| Formula | System | Functional | Remark | Result |
|---|---|---|---|---|
| one Ge atom filling a single Co vacancy 0.7 Å beneath the Si-terminated (111) facet of CoSi2 | Ge moves off-site on relaxation | BEEF-vdW on rescaled rev-vdW-DF2 geometries | the same calculation in rev-vdW-DF2 missed its lab check on pure metals; the thin clean slab is slightly more stable with its upper planes slid | Ge-on-Co substitutional formation energy E_form with chemical potentials from the elemental solids (Co ferromagnetic) 1.18 eV; energy of the impurity at this site relative to the same kind of site 3.8 Å deep (negative means more stable here) -1.24 eV |
| δ-Ni2Si(100) slab in which one Si atom 3.1 Å below the Ni-terminated surface is replaced by Ga | b < a < c setting | BEEF-vdW on rescaled rev-vdW-DF2 geometries | the same calculation in rev-vdW-DF2 missed its lab check on pure metals; the clean slab may be magnetic | ΔE_sub (Ga from GaH3(g) − 3/2 H2(g), Si to Si(s)) -0.72 eV |
| Ni substituting for one Ti atom at a depth of 1.3 Å in Al-terminated γ-TiAl(110) | Miller indices refer to the four-atom cell | BEEF-vdW on rescaled rev-vdW-DF2 geometries | the same calculation in rev-vdW-DF2 missed its lab check on pure metals | substitution energy E_sub (Ni from FM bulk Ni, Ti to bulk Ti) 0.12 eV; energy of the impurity at this site relative to the same kind of site 4.2 Å deep (negative means more stable here) -0.09 eV |
| F in place of one Cu atom 2.1 Å below the Cu(111) surface | - | RPBE on rescaled rev-vdW-DF2 geometries | the same calculation in rev-vdW-DF2 missed its lab check on pure metals | substitutional formation energy E_f (μ_F from gaseous HF minus 1/2 H2, μ_Cu from bulk solid Cu) 1.96 eV; energy of the impurity at this site relative to the same kind of site 4.1 Å deep (negative means more stable here) -0.09 eV |
| single P impurity on a subsurface Co site 1.9 Å deep in ferromagnetic Co(0001) | - | r2SCAN+rVV10 on rescaled rev-vdW-DF2 geometries | the same calculation in rev-vdW-DF2 missed its lab check on pure metals | E_sub (P from PH3(g) − 3/2 H2(g), Co to FM bulk Co) -0.36 eV; energy of the impurity at this site relative to the same kind of site 4.0 Å deep (negative means more stable here) 0.24 eV |
| Ti in place of one Si atom 3.0 Å below the Si-terminated NiSi2(111) surface | - | r2SCAN+rVV10 on rescaled rev-vdW-DF2 geometries | the same calculation in rev-vdW-DF2 missed its lab check on pure metals | Ti-for-Si substitution energy vs. solid titanium and silicon -0.70 eV; energy of the impurity at this site relative to the same kind of site 4.6 Å deep (negative means more stable here) -0.23 eV |
| one aluminum atom incorporated on the silicon sublattice of NiSi at 0.3 Å below the Ni/Si-terminated (111) face | b < a < c setting | rev-vdW-DF2 | this method missed its lab check on pure metals | Al-for-Si substitution energy vs. solid aluminum and silicon -0.18 eV; energy of the impurity at this site relative to the same kind of site 4.9 Å deep (negative means more stable here) -0.08 eV |
| one zinc atom incorporated on the rhodium sublattice of RhAl at 4.3 Å below the Al/Rh-terminated (110) face | - | r2SCAN+rVV10 on rescaled rev-vdW-DF2 geometries | the same calculation in rev-vdW-DF2 missed its lab check on pure metals | Zn-for-Rh substitution energy vs. solid zinc and rhodium 2.71 eV |